Simulation summary

HSE06 ΔSCF on r2SCAN+rVV10 geometries gives a C atom (in C2H6GaO3; bonded to 2 H, O and Ga) of the adsorbed product of the step O-GaMe2* + O3 → O-GaMe(CH2-OOOH)* (earlier: GaMe3 binds at O-H and loses Me as CH4) on low-cristobalite SiO$_2$ (101) facet terminated by single silanols at 4.9/nm² (θ = 0.61 nm⁻²) (remark: its lab check passed, but had no case like this; the product may have lower forms) a C 1s BE (vs. E$_{vac}$ of the adsorbate-free surface, one-point calibration to experiment) of 290.82 eV.